Relaxed structures from a DFT study of these cases:
- a 2-atom Bi cluster on Mo(110), with half a layer of O in threefold hollows (2×1)
- a single Bi adatom on Mo(110), with half a layer of O in threefold hollows (2×1)
- a 3-atom Bi cluster on Mo(110), with half a layer of O in threefold hollows (2×1)
- a 4-atom Bi cluster on Mo(110), with half a layer of O in threefold hollows (2×1)
- a 5-atom Bi cluster on Mo(110), with half a layer of O in threefold hollows (2×1)
- a 6-atom Bi cluster on Mo(110), with half a layer of O in threefold hollows (2×1)

They can include metastable forms and reference structures, such as a clean host or a free molecule. Learned potentials proposed many of the starting structures, and made any amorphous part.

A slab (Bi3Mo64O8), relaxed in PBEsol with the first 32 atoms held:
75
Lattice="10.8912 0 0 -3.6304 10.2683 0 0 0 26.3" pbc="T T F"
Mo 0.908 1.284 2
Mo 3.63 1.284 2
Mo 6.353 1.284 2
Mo 9.076 1.284 2
Mo 0 3.851 2
Mo 2.723 3.851 2
Mo 5.446 3.851 2
Mo 8.168 3.851 2
Mo -0.908 6.418 2
Mo 1.815 6.418 2
Mo 4.538 6.418 2
Mo 7.261 6.418 2
Mo -1.815 8.985 2
Mo 0.908 8.985 2
Mo 3.63 8.985 2
Mo 6.353 8.985 2
Mo 0 0 4.223
Mo 2.723 0 4.223
Mo 5.446 0 4.223
Mo 8.168 0 4.223
Mo -0.908 2.567 4.223
Mo 1.815 2.567 4.223
Mo 4.538 2.567 4.223
Mo 7.261 2.567 4.223
Mo -1.815 5.134 4.223
Mo 0.908 5.134 4.223
Mo 3.63 5.134 4.223
Mo 6.353 5.134 4.223
Mo -2.723 7.701 4.223
Mo 0 7.701 4.223
Mo 2.723 7.701 4.223
Mo 5.446 7.701 4.223
Mo 3.616 1.302 6.381
Mo 9.064 1.3 6.441
Mo -0.006 3.875 6.447
Mo 2.698 3.861 6.372
Mo 5.429 3.851 6.429
Mo 8.145 3.864 6.446
Mo 1.805 6.43 6.384
Mo 7.252 6.427 6.448
Mo 0.882 8.987 6.369
Mo 3.616 8.98 6.423
Mo 0.895 1.301 6.469
Mo 6.353 1.288 6.451
Mo -0.928 6.432 6.476
Mo 4.543 6.425 6.452
Mo -1.826 9.004 6.461
Mo 6.335 9.003 6.452
Mo 4.437 2.693 8.53
Mo 2.611 7.827 8.525
Mo 5.338 0.063 8.551
Mo 1.819 2.525 8.613
Mo 0.934 5.084 8.602
Mo 3.524 5.183 8.555
Mo 0.04 7.656 8.625
Mo -0.882 10.234 8.591
Mo 10.797 0.077 8.714
Mo 7.263 2.573 8.692
Mo 9.899 2.674 8.655
Mo 6.312 5.11 8.68
Mo 9.017 5.221 8.7
Mo 5.432 7.7 8.696
Mo 8.092 7.794 8.685
Mo 4.476 10.234 8.665
O 1.512 0.926 9.818
O 6.606 0.913 9.763
O 5.818 3.435 9.797
O 0.51 3.503 9.798
O -0.348 6.036 9.794
O 4.797 6.034 9.761
O 3.996 8.569 9.795
O -1.184 8.662 9.845
Bi 9.253 1.131 10.996
Bi 7.587 5.972 11.07
Bi 7.587 9.005 11.296

A slab (Bi4Mo64O8), relaxed in r2SCAN+rVV10 with the first 32 atoms held:
76
Lattice="10.8912 0 0 -3.6304 10.2683 0 0 0 26.3" pbc="T T F"
Mo 0.908 1.284 2
Mo 3.63 1.284 2
Mo 6.353 1.284 2
Mo 9.076 1.284 2
Mo 0 3.851 2
Mo 2.723 3.851 2
Mo 5.446 3.851 2
Mo 8.168 3.851 2
Mo -0.908 6.418 2
Mo 1.815 6.418 2
Mo 4.538 6.418 2
Mo 7.261 6.418 2
Mo -1.815 8.985 2
Mo 0.908 8.985 2
Mo 3.63 8.985 2
Mo 6.353 8.985 2
Mo 0 0 4.223
Mo 2.723 0 4.223
Mo 5.446 0 4.223
Mo 8.168 0 4.223
Mo -0.908 2.567 4.223
Mo 1.815 2.567 4.223
Mo 4.538 2.567 4.223
Mo 7.261 2.567 4.223
Mo -1.815 5.134 4.223
Mo 0.908 5.134 4.223
Mo 3.63 5.134 4.223
Mo 6.353 5.134 4.223
Mo -2.723 7.701 4.223
Mo 0 7.701 4.223
Mo 2.723 7.701 4.223
Mo 5.446 7.701 4.223
Mo 9.059 1.289 6.426
Mo 0.015 3.88 6.441
Mo 2.721 3.87 6.449
Mo 8.15 3.864 6.426
Mo 1.814 6.436 6.435
Mo 7.25 6.441 6.418
Mo 0.885 8.992 6.428
Mo 6.339 9.005 6.426
Mo 0.894 1.297 6.487
Mo 3.628 1.3 6.458
Mo 6.335 1.292 6.503
Mo 5.444 3.865 6.509
Mo -0.915 6.424 6.48
Mo 4.544 6.436 6.469
Mo -1.833 8.992 6.481
Mo 3.6 8.989 6.47
Mo 9.854 2.682 8.621
Mo 8.973 5.216 8.632
Mo 2.596 7.782 8.618
Mo 8.053 7.799 8.63
Mo 5.314 0.053 8.702
Mo 10.767 0.067 8.695
Mo 1.763 2.507 8.677
Mo 7.316 2.521 8.715
Mo 0.913 5.1 8.67
Mo 6.372 5.092 8.668
Mo 3.527 5.169 8.705
Mo 5.462 7.639 8.689
Mo 0.022 7.659 8.706
Mo -0.927 10.214 8.686
Mo 4.503 10.188 8.685
Mo 4.368 2.651 8.757
O 6.727 0.857 9.849
O 0.429 3.515 9.844
O -0.524 6.036 9.813
O 5.017 6.053 9.845
O 4.017 8.537 9.822
O -1.43 8.565 9.832
O 1.33 0.857 9.854
O 6.056 3.494 9.964
Bi 9.299 1.294 10.977
Bi 2.908 3.786 11.343
Bi 3.987 0.948 11.4
Bi 5.806 3.255 12.117

A slab (Bi4Mo64O8), relaxed in r2SCAN+rVV10 with the first 32 atoms held:
76
Lattice="10.8912 0 0 -3.6304 10.2683 0 0 0 26.3" pbc="T T F"
Mo 0.908 1.284 2
Mo 3.63 1.284 2
Mo 6.353 1.284 2
Mo 9.076 1.284 2
Mo 0 3.851 2
Mo 2.723 3.851 2
Mo 5.446 3.851 2
Mo 8.168 3.851 2
Mo -0.908 6.418 2
Mo 1.815 6.418 2
Mo 4.538 6.418 2
Mo 7.261 6.418 2
Mo -1.815 8.985 2
Mo 0.908 8.985 2
Mo 3.63 8.985 2
Mo 6.353 8.985 2
Mo 0 0 4.223
Mo 2.723 0 4.223
Mo 5.446 0 4.223
Mo 8.168 0 4.223
Mo -0.908 2.567 4.223
Mo 1.815 2.567 4.223
Mo 4.538 2.567 4.223
Mo 7.261 2.567 4.223
Mo -1.815 5.134 4.223
Mo 0.908 5.134 4.223
Mo 3.63 5.134 4.223
Mo 6.353 5.134 4.223
Mo -2.723 7.701 4.223
Mo 0 7.701 4.223
Mo 2.723 7.701 4.223
Mo 5.446 7.701 4.223
Mo 3.611 1.283 6.412
Mo 6.362 1.295 6.431
Mo 2.713 3.877 6.417
Mo 8.171 3.865 6.438
Mo 1.791 6.443 6.439
Mo 7.236 6.412 6.407
Mo 0.892 8.989 6.441
Mo 6.342 9.003 6.432
Mo 0.914 1.296 6.478
Mo 9.067 1.305 6.453
Mo 0.003 3.861 6.491
Mo 5.439 3.85 6.466
Mo -0.914 6.42 6.459
Mo 4.523 6.432 6.482
Mo -1.835 8.989 6.484
Mo 3.615 9.004 6.495
Mo 5.337 0.12 8.613
Mo 4.438 2.646 8.601
Mo 3.524 5.242 8.621
Mo 8.956 5.223 8.633
Mo 8.039 7.739 8.605
Mo 10.787 0.095 8.681
Mo 1.858 2.524 8.662
Mo 7.26 2.568 8.697
Mo 9.891 2.593 8.734
Mo 0.928 5.111 8.676
Mo 6.355 5.111 8.683
Mo -0.056 7.632 8.705
Mo 5.453 7.677 8.673
Mo 2.625 7.787 8.727
Mo -0.845 10.227 8.741
Mo 4.559 10.25 8.706
O 0.56 3.507 9.826
O 5.773 3.487 9.807
O -0.493 5.997 9.845
O 4.947 6.055 9.81
O -1.585 8.552 9.826
O 4.11 8.594 9.845
O 1.449 0.932 9.857
O 6.793 0.924 9.9
Bi 1.104 8.984 10.993
Bi 8.682 3.498 11.265
Bi 9.976 0.728 11.441
Bi 7.027 0.992 12.091

A slab (Bi4Mo64O8), relaxed in r2SCAN+rVV10 with the first 32 atoms held:
76
Lattice="10.8912 0 0 -3.6304 10.2683 0 0 0 26.3" pbc="T T F"
Mo 0.908 1.284 2
Mo 3.63 1.284 2
Mo 6.353 1.284 2
Mo 9.076 1.284 2
Mo 0 3.851 2
Mo 2.723 3.851 2
Mo 5.446 3.851 2
Mo 8.168 3.851 2
Mo -0.908 6.418 2
Mo 1.815 6.418 2
Mo 4.538 6.418 2
Mo 7.261 6.418 2
Mo -1.815 8.985 2
Mo 0.908 8.985 2
Mo 3.63 8.985 2
Mo 6.353 8.985 2
Mo 0 0 4.223
Mo 2.723 0 4.223
Mo 5.446 0 4.223
Mo 8.168 0 4.223
Mo -0.908 2.567 4.223
Mo 1.815 2.567 4.223
Mo 4.538 2.567 4.223
Mo 7.261 2.567 4.223
Mo -1.815 5.134 4.223
Mo 0.908 5.134 4.223
Mo 3.63 5.134 4.223
Mo 6.353 5.134 4.223
Mo -2.723 7.701 4.223
Mo 0 7.701 4.223
Mo 2.723 7.701 4.223
Mo 5.446 7.701 4.223
Mo 3.618 1.312 6.438
Mo 9.06 1.288 6.409
Mo 2.703 3.854 6.424
Mo 8.149 3.875 6.434
Mo 1.804 6.43 6.428
Mo 4.552 6.434 6.448
Mo 7.251 6.431 6.448
Mo 0.892 9.012 6.428
Mo 6.348 9.003 6.421
Mo 0.899 1.284 6.469
Mo 6.336 1.299 6.491
Mo -0.02 3.864 6.477
Mo 5.426 3.853 6.48
Mo -0.914 6.438 6.495
Mo -1.799 9.007 6.463
Mo 3.627 8.987 6.482
Mo 5.337 0.092 8.641
Mo 10.774 0.063 8.62
Mo 7.301 2.527 8.646
Mo 9.856 2.643 8.612
Mo 3.497 5.203 8.636
Mo 2.615 7.779 8.618
Mo 1.775 2.509 8.673
Mo 4.381 2.639 8.694
Mo 0.912 5.112 8.683
Mo 6.332 5.101 8.706
Mo 8.978 5.186 8.711
Mo 0.014 7.67 8.686
Mo 5.467 7.673 8.698
Mo 8.048 7.789 8.663
Mo -0.905 10.226 8.681
Mo 4.561 10.227 8.684
O 1.284 0.879 9.815
O 6.808 0.91 9.833
O 0.344 3.465 9.814
O 4.896 6.088 9.799
O -1.35 8.628 9.84
O 4.028 8.616 9.806
O 5.984 3.373 9.904
O -0.42 6.06 9.852
Bi 7.637 6.25 11.155
Bi 2.843 3.999 11.299
Bi 5.291 2.267 11.738
Bi 5.302 5.095 12.779

A slab (Bi4Mo64O8), relaxed in r2SCAN+rVV10 with the first 32 atoms held:
76
Lattice="10.8912 0 0 -3.6304 10.2683 0 0 0 26.3" pbc="T T F"
Mo 0.908 1.284 2
Mo 3.63 1.284 2
Mo 6.353 1.284 2
Mo 9.076 1.284 2
Mo 0 3.851 2
Mo 2.723 3.851 2
Mo 5.446 3.851 2
Mo 8.168 3.851 2
Mo -0.908 6.418 2
Mo 1.815 6.418 2
Mo 4.538 6.418 2
Mo 7.261 6.418 2
Mo -1.815 8.985 2
Mo 0.908 8.985 2
Mo 3.63 8.985 2
Mo 6.353 8.985 2
Mo 0 0 4.223
Mo 2.723 0 4.223
Mo 5.446 0 4.223
Mo 8.168 0 4.223
Mo -0.908 2.567 4.223
Mo 1.815 2.567 4.223
Mo 4.538 2.567 4.223
Mo 7.261 2.567 4.223
Mo -1.815 5.134 4.223
Mo 0.908 5.134 4.223
Mo 3.63 5.134 4.223
Mo 6.353 5.134 4.223
Mo -2.723 7.701 4.223
Mo 0 7.701 4.223
Mo 2.723 7.701 4.223
Mo 5.446 7.701 4.223
Mo 3.613 1.294 6.403
Mo 2.71 3.874 6.411
Mo 1.793 6.431 6.412
Mo 7.248 6.432 6.437
Mo 0.886 8.993 6.408
Mo 0.902 1.306 6.482
Mo 6.346 1.277 6.46
Mo 9.063 1.297 6.476
Mo -0.007 3.858 6.489
Mo 5.447 3.854 6.473
Mo 8.159 3.854 6.454
Mo -0.915 6.423 6.479
Mo 4.537 6.426 6.476
Mo -1.831 8.998 6.489
Mo 3.616 8.988 6.465
Mo 6.335 9.008 6.452
Mo 5.345 0.098 8.592
Mo 4.436 2.646 8.589
Mo 3.526 5.227 8.611
Mo 2.613 7.789 8.6
Mo 10.782 0.064 8.707
Mo 1.844 2.536 8.653
Mo 7.262 2.528 8.727
Mo 9.886 2.635 8.737
Mo 0.941 5.116 8.67
Mo 6.364 5.113 8.692
Mo 8.964 5.213 8.666
Mo 0.017 7.675 8.674
Mo 5.454 7.668 8.698
Mo 8.067 7.775 8.652
Mo -0.889 10.239 8.672
Mo 4.56 10.247 8.755
O 1.413 0.944 9.829
O 6.689 0.863 9.841
O 0.531 3.513 9.824
O 5.784 3.478 9.805
O 4.935 6.039 9.809
O -0.451 6.07 9.815
O 3.977 8.542 9.826
O -1.403 8.613 9.814
Bi 8.468 3.7 11.262
Bi 6.127 9.893 11.436
Bi -0.293 2.194 12.773
Bi 7.745 1.268 12.914

A slab (Bi4Mo64O8), relaxed in RPBE with the first 32 atoms held:
76
Lattice="10.8912 0 0 -3.6304 10.2683 0 0 0 26.3" pbc="T T F"
Mo 0.908 1.284 2
Mo 3.63 1.284 2
Mo 6.353 1.284 2
Mo 9.076 1.284 2
Mo 0 3.851 2
Mo 2.723 3.851 2
Mo 5.446 3.851 2
Mo 8.168 3.851 2
Mo -0.908 6.418 2
Mo 1.815 6.418 2
Mo 4.538 6.418 2
Mo 7.261 6.418 2
Mo -1.815 8.985 2
Mo 0.908 8.985 2
Mo 3.63 8.985 2
Mo 6.353 8.985 2
Mo 0 0 4.223
Mo 2.723 0 4.223
Mo 5.446 0 4.223
Mo 8.168 0 4.223
Mo -0.908 2.567 4.223
Mo 1.815 2.567 4.223
Mo 4.538 2.567 4.223
Mo 7.261 2.567 4.223
Mo -1.815 5.134 4.223
Mo 0.908 5.134 4.223
Mo 3.63 5.134 4.223
Mo 6.353 5.134 4.223
Mo -2.723 7.701 4.223
Mo 0 7.701 4.223
Mo 2.723 7.701 4.223
Mo 5.446 7.701 4.223
Mo 7.236 6.413 6.444
Mo 0.913 1.296 6.523
Mo 3.611 1.281 6.457
Mo 6.363 1.293 6.476
Mo 9.065 1.307 6.504
Mo 5.442 3.847 6.507
Mo 0.002 3.857 6.537
Mo 2.709 3.878 6.455
Mo 8.169 3.863 6.481
Mo -0.914 6.418 6.502
Mo 1.789 6.445 6.478
Mo 4.522 6.432 6.524
Mo -1.834 8.989 6.527
Mo 0.891 8.989 6.483
Mo 3.615 9.006 6.542
Mo 6.337 9.006 6.475
Mo 5.345 0.12 8.707
Mo 1.848 2.533 8.737
Mo 4.437 2.655 8.668
Mo 3.518 5.248 8.691
Mo 8.955 5.227 8.701
Mo 5.443 7.681 8.745
Mo 8.034 7.749 8.675
Mo 10.783 0.102 8.761
Mo 7.257 2.556 8.794
Mo 9.883 2.596 8.832
Mo 0.918 5.116 8.75
Mo 6.347 5.113 8.752
Mo -0.063 7.639 8.783
Mo 2.619 7.798 8.81
Mo -0.854 10.235 8.82
Mo 4.546 10.257 8.802
O 0.567 3.521 9.944
O 5.776 3.491 9.915
O 4.949 6.054 9.916
O -1.589 8.546 9.942
O 1.454 0.943 9.972
O 6.793 0.923 10.038
O -0.5 5.999 9.952
O 4.108 8.587 9.962
Bi 1.086 9.003 11.143
Bi 8.691 3.451 11.465
Bi 9.982 0.663 11.634
Bi 7.03 0.936 12.352

A slab (Bi4Mo64O8), relaxed in PBEsol with the first 32 atoms held:
76
Lattice="10.8912 0 0 -3.6304 10.2683 0 0 0 26.3" pbc="T T F"
Mo 0.908 1.284 2
Mo 3.63 1.284 2
Mo 6.353 1.284 2
Mo 9.076 1.284 2
Mo 0 3.851 2
Mo 2.723 3.851 2
Mo 5.446 3.851 2
Mo 8.168 3.851 2
Mo -0.908 6.418 2
Mo 1.815 6.418 2
Mo 4.538 6.418 2
Mo 7.261 6.418 2
Mo -1.815 8.985 2
Mo 0.908 8.985 2
Mo 3.63 8.985 2
Mo 6.353 8.985 2
Mo 0 0 4.223
Mo 2.723 0 4.223
Mo 5.446 0 4.223
Mo 8.168 0 4.223
Mo -0.908 2.567 4.223
Mo 1.815 2.567 4.223
Mo 4.538 2.567 4.223
Mo 7.261 2.567 4.223
Mo -1.815 5.134 4.223
Mo 0.908 5.134 4.223
Mo 3.63 5.134 4.223
Mo 6.353 5.134 4.223
Mo -2.723 7.701 4.223
Mo 0 7.701 4.223
Mo 2.723 7.701 4.223
Mo 5.446 7.701 4.223
Mo 3.608 1.284 6.391
Mo 6.359 1.296 6.398
Mo 9.064 1.306 6.432
Mo 2.71 3.879 6.398
Mo 5.439 3.853 6.442
Mo 8.171 3.867 6.421
Mo -0.915 6.42 6.436
Mo 1.79 6.443 6.418
Mo 7.238 6.416 6.392
Mo 0.891 8.987 6.418
Mo 6.339 9.004 6.412
Mo 0.913 1.296 6.451
Mo 0.001 3.861 6.467
Mo 4.522 6.432 6.459
Mo -1.833 8.991 6.465
Mo 3.616 9.004 6.468
Mo 5.346 0.134 8.558
Mo 10.796 0.096 8.63
Mo 1.844 2.523 8.617
Mo 4.436 2.658 8.556
Mo 0.918 5.112 8.631
Mo 6.348 5.117 8.641
Mo 8.964 5.231 8.602
Mo 3.529 5.252 8.581
Mo 5.444 7.682 8.629
Mo 8.043 7.752 8.574
Mo 7.242 2.575 8.65
Mo 9.897 2.601 8.69
Mo -0.063 7.633 8.658
Mo 2.631 7.796 8.676
Mo -0.85 10.23 8.7
Mo 4.549 10.257 8.668
O 1.448 0.926 9.814
O 6.787 0.93 9.844
O 0.562 3.505 9.783
O 5.773 3.492 9.765
O -0.474 6 9.806
O 4.955 6.057 9.766
O -1.55 8.552 9.786
O 4.109 8.596 9.799
Bi 1.115 9.011 10.938
Bi 8.623 3.487 11.156
Bi 9.962 0.724 11.347
Bi 7.029 0.923 12.053

A slab (Bi4Mo64O8), relaxed in RPBE with the first 32 atoms held:
76
Lattice="10.8912 0 0 -3.6304 10.2683 0 0 0 26.3" pbc="T T F"
Mo 0.908 1.284 2
Mo 3.63 1.284 2
Mo 6.353 1.284 2
Mo 9.076 1.284 2
Mo 0 3.851 2
Mo 2.723 3.851 2
Mo 5.446 3.851 2
Mo 8.168 3.851 2
Mo -0.908 6.418 2
Mo 1.815 6.418 2
Mo 4.538 6.418 2
Mo 7.261 6.418 2
Mo -1.815 8.985 2
Mo 0.908 8.985 2
Mo 3.63 8.985 2
Mo 6.353 8.985 2
Mo 0 0 4.223
Mo 2.723 0 4.223
Mo 5.446 0 4.223
Mo 8.168 0 4.223
Mo -0.908 2.567 4.223
Mo 1.815 2.567 4.223
Mo 4.538 2.567 4.223
Mo 7.261 2.567 4.223
Mo -1.815 5.134 4.223
Mo 0.908 5.134 4.223
Mo 3.63 5.134 4.223
Mo 6.353 5.134 4.223
Mo -2.723 7.701 4.223
Mo 0 7.701 4.223
Mo 2.723 7.701 4.223
Mo 5.446 7.701 4.223
Mo 3.61 1.294 6.44
Mo 2.705 3.874 6.449
Mo 1.791 6.432 6.449
Mo 0.884 8.993 6.444
Mo 0.899 1.301 6.532
Mo 6.347 1.279 6.505
Mo 9.06 1.296 6.525
Mo -0.005 3.855 6.533
Mo 5.447 3.852 6.516
Mo 8.158 3.853 6.5
Mo -0.916 6.418 6.524
Mo 4.537 6.426 6.518
Mo 7.246 6.431 6.479
Mo -1.831 8.996 6.533
Mo 3.619 8.988 6.51
Mo 6.332 9.01 6.498
Mo 5.338 0.101 8.662
Mo 1.832 2.545 8.729
Mo 4.433 2.654 8.659
Mo 0.927 5.12 8.745
Mo 3.523 5.234 8.68
Mo 8.961 5.214 8.748
Mo 0.007 7.678 8.747
Mo 2.611 7.797 8.673
Mo 8.06 7.78 8.727
Mo -0.9 10.245 8.743
Mo 10.776 0.068 8.803
Mo 7.255 2.532 8.818
Mo 9.879 2.644 8.825
Mo 6.354 5.114 8.773
Mo 5.443 7.674 8.777
Mo 4.549 10.25 8.845
O 1.42 0.949 9.944
O 0.53 3.519 9.942
O 5.78 3.475 9.921
O 4.934 6.04 9.923
O -0.449 6.074 9.93
O 3.975 8.543 9.943
O -1.398 8.616 9.924
O 6.676 0.86 9.953
Bi 8.478 3.678 11.463
Bi 6.138 9.987 11.662
Bi 7.701 1.282 13.243
Bi -0.309 2.249 13.181

A slab (Bi4Mo64O8), relaxed in PBEsol with the first 32 atoms held:
76
Lattice="10.8912 0 0 -3.6304 10.2683 0 0 0 26.3" pbc="T T F"
Mo 0.908 1.284 2
Mo 3.63 1.284 2
Mo 6.353 1.284 2
Mo 9.076 1.284 2
Mo 0 3.851 2
Mo 2.723 3.851 2
Mo 5.446 3.851 2
Mo 8.168 3.851 2
Mo -0.908 6.418 2
Mo 1.815 6.418 2
Mo 4.538 6.418 2
Mo 7.261 6.418 2
Mo -1.815 8.985 2
Mo 0.908 8.985 2
Mo 3.63 8.985 2
Mo 6.353 8.985 2
Mo 0 0 4.223
Mo 2.723 0 4.223
Mo 5.446 0 4.223
Mo 8.168 0 4.223
Mo -0.908 2.567 4.223
Mo 1.815 2.567 4.223
Mo 4.538 2.567 4.223
Mo 7.261 2.567 4.223
Mo -1.815 5.134 4.223
Mo 0.908 5.134 4.223
Mo 3.63 5.134 4.223
Mo 6.353 5.134 4.223
Mo -2.723 7.701 4.223
Mo 0 7.701 4.223
Mo 2.723 7.701 4.223
Mo 5.446 7.701 4.223
Mo 3.612 1.294 6.384
Mo 6.345 1.279 6.436
Mo 2.707 3.872 6.394
Mo 8.159 3.856 6.433
Mo 1.793 6.433 6.392
Mo 7.248 6.433 6.419
Mo 0.885 8.994 6.388
Mo 3.615 8.989 6.44
Mo 6.333 9.008 6.43
Mo 0.897 1.304 6.46
Mo 9.061 1.299 6.454
Mo -0.008 3.859 6.466
Mo 5.445 3.855 6.45
Mo -0.917 6.423 6.454
Mo 4.535 6.427 6.451
Mo -1.833 8.998 6.464
Mo 4.439 2.656 8.55
Mo 5.349 0.106 8.552
Mo 1.834 2.544 8.608
Mo 0.927 5.124 8.623
Mo 6.355 5.119 8.649
Mo 3.53 5.238 8.566
Mo 8.97 5.223 8.629
Mo 0.007 7.681 8.624
Mo 2.618 7.801 8.557
Mo 8.071 7.789 8.614
Mo -0.895 10.244 8.625
Mo 10.793 0.07 8.659
Mo 7.246 2.532 8.682
Mo 9.895 2.646 8.693
Mo 5.443 7.675 8.652
Mo 4.541 10.254 8.708
O 1.421 0.941 9.782
O 6.694 0.868 9.802
O 0.54 3.516 9.783
O 5.787 3.482 9.766
O 4.943 6.04 9.764
O -0.441 6.075 9.774
O 3.992 8.543 9.788
O -1.385 8.616 9.77
Bi 8.436 3.704 11.162
Bi 6.085 9.926 11.339
Bi -0.272 2.229 12.633
Bi 7.794 1.315 12.918

A slab (Bi5Mo64O8), relaxed in r2SCAN+rVV10 with the first 32 atoms held:
77
Lattice="10.8912 0 0 -3.6304 10.2683 0 0 0 26.3" pbc="T T F"
Mo 0.908 1.284 2
Mo 3.63 1.284 2
Mo 6.353 1.284 2
Mo 9.076 1.284 2
Mo 0 3.851 2
Mo 2.723 3.851 2
Mo 5.446 3.851 2
Mo 8.168 3.851 2
Mo -0.908 6.418 2
Mo 1.815 6.418 2
Mo 4.538 6.418 2
Mo 7.261 6.418 2
Mo -1.815 8.985 2
Mo 0.908 8.985 2
Mo 3.63 8.985 2
Mo 6.353 8.985 2
Mo 0 0 4.223
Mo 2.723 0 4.223
Mo 5.446 0 4.223
Mo 8.168 0 4.223
Mo -0.908 2.567 4.223
Mo 1.815 2.567 4.223
Mo 4.538 2.567 4.223
Mo 7.261 2.567 4.223
Mo -1.815 5.134 4.223
Mo 0.908 5.134 4.223
Mo 3.63 5.134 4.223
Mo 6.353 5.134 4.223
Mo -2.723 7.701 4.223
Mo 0 7.701 4.223
Mo 2.723 7.701 4.223
Mo 5.446 7.701 4.223
Mo 3.615 1.311 6.439
Mo 9.067 1.292 6.425
Mo 8.153 3.849 6.41
Mo -0.007 3.853 6.43
Mo 1.81 6.427 6.435
Mo 7.247 6.448 6.442
Mo 0.897 8.985 6.418
Mo 0.89 1.297 6.486
Mo 6.333 1.291 6.479
Mo 2.709 3.876 6.453
Mo 5.443 3.869 6.484
Mo -0.929 6.426 6.484
Mo 4.532 6.43 6.489
Mo -1.828 9.004 6.496
Mo 3.635 8.993 6.459
Mo 6.347 9.009 6.454
Mo 5.313 0.066 8.617
Mo 9.868 2.663 8.638
Mo 8.944 5.201 8.614
Mo 10.737 0.064 8.715
Mo 7.285 2.537 8.676
Mo 1.833 2.572 8.722
Mo 4.443 2.669 8.71
Mo 0.835 5.072 8.688
Mo 6.39 5.104 8.68
Mo 3.533 5.205 8.735
Mo 5.415 7.644 8.706
Mo 0.015 7.679 8.688
Mo 2.589 7.765 8.669
Mo 8.068 7.829 8.724
Mo -0.863 10.239 8.668
Mo 4.483 10.187 8.661
O 6.679 0.898 9.8
O -0.655 6.067 9.809
O 1.449 0.886 9.899
O 0.393 3.465 9.866
O 5.999 3.49 9.855
O 5.071 6.021 9.874
O -1.29 8.641 9.853
O 3.989 8.609 9.857
Bi 2.039 6.137 11.065
Bi 9.224 1.282 11.248
Bi 3.407 3.365 11.288
Bi 6.769 8.702 11.25
Bi 1.245 1.069 12.069

A slab (Bi5Mo64O8), relaxed in r2SCAN+rVV10 with the first 32 atoms held:
77
Lattice="10.8912 0 0 -3.6304 10.2683 0 0 0 26.3" pbc="T T F"
Mo 0.908 1.284 2
Mo 3.63 1.284 2
Mo 6.353 1.284 2
Mo 9.076 1.284 2
Mo 0 3.851 2
Mo 2.723 3.851 2
Mo 5.446 3.851 2
Mo 8.168 3.851 2
Mo -0.908 6.418 2
Mo 1.815 6.418 2
Mo 4.538 6.418 2
Mo 7.261 6.418 2
Mo -1.815 8.985 2
Mo 0.908 8.985 2
Mo 3.63 8.985 2
Mo 6.353 8.985 2
Mo 0 0 4.223
Mo 2.723 0 4.223
Mo 5.446 0 4.223
Mo 8.168 0 4.223
Mo -0.908 2.567 4.223
Mo 1.815 2.567 4.223
Mo 4.538 2.567 4.223
Mo 7.261 2.567 4.223
Mo -1.815 5.134 4.223
Mo 0.908 5.134 4.223
Mo 3.63 5.134 4.223
Mo 6.353 5.134 4.223
Mo -2.723 7.701 4.223
Mo 0 7.701 4.223
Mo 2.723 7.701 4.223
Mo 5.446 7.701 4.223
Mo 3.618 1.309 6.418
Mo 9.064 1.3 6.427
Mo 2.71 3.867 6.428
Mo 8.154 3.863 6.428
Mo 1.804 6.428 6.435
Mo 7.245 6.428 6.447
Mo 0.908 9.001 6.438
Mo 0.911 1.305 6.47
Mo 6.353 1.3 6.477
Mo -0.024 3.856 6.476
Mo 5.426 3.86 6.486
Mo -0.922 6.42 6.466
Mo 4.52 6.423 6.459
Mo -1.821 9.003 6.487
Mo 3.625 8.995 6.485
Mo 6.35 9.002 6.451
Mo 5.319 0.096 8.648
Mo 4.432 2.627 8.641
Mo 9.879 2.645 8.636
Mo 3.514 5.223 8.647
Mo 10.777 0.083 8.685
Mo 1.828 2.522 8.688
Mo 7.279 2.533 8.697
Mo 0.941 5.085 8.71
Mo 6.357 5.094 8.706
Mo 8.967 5.24 8.679
Mo 5.393 7.646 8.686
Mo 0.001 7.679 8.66
Mo 2.589 7.742 8.725
Mo 8.06 7.776 8.74
Mo -0.906 10.249 8.67
Mo 4.541 10.257 8.676
O 1.361 0.937 9.846
O 6.781 0.929 9.829
O 0.358 3.422 9.827
O 5.808 3.432 9.823
O -0.423 6.024 9.817
O -1.312 8.658 9.828
O 4.04 8.682 9.84
O 4.978 5.988 9.863
Bi 6.618 8.697 11.098
Bi 7.888 5.931 11.33
Bi 1.436 8.664 11.336
Bi 2.45 5.8 11.413
Bi -0.29 6.541 12.637
